## In4Sc2O9 (P-3c1)
r2SCAN results
highest hole effective mass in any crystal direction: 2.27 m_e
VB1–VB2 splitting at the VBM: 0.22 eV
smallest energy separation to the next band among states near the valence band maximum: 0.00 eV
magnitude of the exchange splitting of the valence band edge: 0.00 eV

## CsHgNO3Cl2 (P63/mmc)
r2SCAN+rVV10 results
remark: or more
highest hole effective mass in any crystal direction: 50 m_e